DFT results

## Sr2IrAuC (P4/mmm)
GGA-PBEsol results
room-temperature resistivity: 14.7 micro-ohm cm

## HfPdGe (P-6m2)
r²SCAN results
room-temperature resistivity: 25.5 micro-ohm cm

## CaScZn4 (F-43m)
r²SCAN results
room-temperature resistivity: 17.9 micro-ohm cm

## hcp Sc (P63/mmc)
r²SCAN results
room-temperature resistivity: 56.9 micro-ohm cm
measured: resistivity = 56.2 μΩ cm (α, 298 K)

## TiWC (P31m)
GGA-PBEsol results
room-temperature resistivity: 60.9 micro-ohm cm

## MgTaPd6 (P4/mmm)
GGA-PBEsol results
room-temperature resistivity: 15.1 micro-ohm cm

## LaNi2As2 (P-3m1)
GGA-PBEsol results
room-temperature resistivity: 23.0 micro-ohm cm

## Ca3AlO (Pm-3m)
GGA-PBEsol results
room-temperature resistivity: 41.3 micro-ohm cm

## SrAuZn2Ge (I4mm)
GGA-PBEsol results
room-temperature resistivity: 13.1 micro-ohm cm

## MoCuAl (P4/nmm)
r²SCAN results
room-temperature resistivity: 22.5 micro-ohm cm

## HfZrCSe (R3m)
GGA-PBEsol results
remark: doubtful
room-temperature resistivity: 31.1 micro-ohm cm

## Y2Pt2In (Immm)
GGA-PBEsol results
room-temperature resistivity: 30.9 micro-ohm cm

## LaPd2Al (Pmmn)
GGA-PBEsol results
room-temperature resistivity: 25.7 micro-ohm cm

## SrAg5In (I-4m2)
r²SCAN results
room-temperature resistivity: 17.6 micro-ohm cm

## MoTa3Nb2C3 (P3m1)
GGA-PBEsol results
room-temperature resistivity: 20.5 micro-ohm cm

## CaLaS2 (P4/mmm)
r²SCAN results
room-temperature resistivity: 15.2 micro-ohm cm

## ZrNiCuAl (P-3m1)
GGA-PBEsol results
room-temperature resistivity: 30.3 micro-ohm cm

## V3Re5 (P4/mmm)
GGA-PBEsol results
room-temperature resistivity: 19.6 micro-ohm cm

## RhB (P-6m2)
GGA-PBEsol results
room-temperature resistivity: 45.7 micro-ohm cm

## Ti2TaGeSi5 (C2)
r²SCAN results
room-temperature resistivity: 13.4 micro-ohm cm

## Nb5Ru (P4/mmm)
r²SCAN results
room-temperature resistivity: 13.3 micro-ohm cm

## LaYSbTe (R3m)
GGA-PBEsol results
room-temperature resistivity: 20.5 micro-ohm cm

## CaYPt4In2 (P-6m2)
GGA-PBEsol results
room-temperature resistivity: 15.7 micro-ohm cm

## Pd7Al (Fm-3m), on the lattice of Ag7Al
GGA-PBEsol results
room-temperature resistivity: 34.6 micro-ohm cm

## VAl2 (Cmmm)
GGA-PBEsol results
room-temperature resistivity: 29.1 micro-ohm cm

## NiAuIn (F-43m)
GGA-PBEsol results
room-temperature resistivity: 6.0 micro-ohm cm

## RhPd2In3 (P4/mmm)
r²SCAN results
room-temperature resistivity: 14.7 micro-ohm cm

## CaSc3 (P-6m2)
GGA-PBEsol results
remark: doubtful
room-temperature resistivity: 134.6 micro-ohm cm

## cuprostibite (Cu2Sb)
r²SCAN results
room-temperature resistivity: 9.4 micro-ohm cm

## BaSrAuGe (R3m), on the lattice of BaSrCuGe
GGA-PBEsol results
room-temperature resistivity: 74.5 micro-ohm cm

## SrCoSi (P4/nmm)
r²SCAN results
room-temperature resistivity: 17.7 micro-ohm cm

## LaNiCuSi2 (I-4m2), on the lattice of ZrNiCuSi2
GGA-PBEsol results
room-temperature resistivity: 20.8 micro-ohm cm